RPBE on r2SCAN geometries predicts that Na dissolved in cubic ruthenium monosilicide (RuSi) (Pm-3m, no. 221) (rich limits set by the pure elements or spontaneous vacancies, ignoring other compounds) (remark: the same calculation in r2SCAN missed its lab check; this route is in doubt) has an activation energy for Ru-vacancy-mediated diffusion at equilibrium under Ru-rich conditions, referenced to the most stable site of 6.45 eV and an equilibrium activation energy Q for diffusion via Ru vacancies in the Si-rich limit, measured from its lowest-energy site of 5.04 eV.
RPBE on r2SCAN geometries predicts that dissolved Cu in Ru2Al3 (I4/mmm) (rich limits set by the pure elements or spontaneous vacancies, ignoring other compounds) (remark: the same calculation in r2SCAN missed its lab check; this route is in doubt) has an activation energy for Ru-vacancy-mediated diffusion at equilibrium under Ru-rich conditions, referenced to the most stable site of 5.69 eV, an equilibrium activation energy Q for diffusion via Al vacancies in the Ru-rich limit, measured from its lowest-energy site of 2.55 eV, an equilibrium activation energy Q for diffusion via Ru vacancies in the Al-rich limit, measured from its lowest-energy site of 3.39 eV and an activation energy for Al-vacancy-mediated diffusion at equilibrium under Al-rich conditions, referenced to the most stable site of 5.87 eV.
optB86b-vdW on r2SCAN geometries gives Ge dissolved in cubic intermetallic RuTi (Pm-3m, no. 221) (rich limits set by the pure elements or spontaneous vacancies, ignoring other compounds) (remark: the same calculation in r2SCAN missed its lab check; this route is in doubt) an activation energy for Ru-vacancy-mediated diffusion at equilibrium under Ru-rich conditions, referenced to the most stable site of 8.76 eV, an equilibrium activation energy Q for diffusion via Ti vacancies in the Ru-rich limit, measured from its lowest-energy site of 4.57 eV, an equilibrium activation energy Q for diffusion via Ru vacancies in the Ti-rich limit, measured from its lowest-energy site of 5.01 eV and an activation energy for Ti-vacancy-mediated diffusion at equilibrium under Ti-rich conditions, referenced to the most stable site of 6.94 eV.
RPBE on r2SCAN geometries gives dissolved La in RuAl (Pm-3m) (rich limits set by the pure elements or spontaneous vacancies, ignoring other compounds) (remark: the same calculation in r2SCAN missed its lab check; this route is in doubt) an activation energy for Ru-vacancy-mediated diffusion at equilibrium under Ru-rich conditions, referenced to the most stable site of 4.58 eV, an equilibrium activation energy Q for diffusion via Al vacancies in the Ru-rich limit, measured from its lowest-energy site of 4.79 eV, an equilibrium activation energy Q for diffusion via Ru vacancies in the Al-rich limit, measured from its lowest-energy site of 2.10 eV and an activation energy for Al-vacancy-mediated diffusion at equilibrium under Al-rich conditions, referenced to the most stable site of 7.38 eV.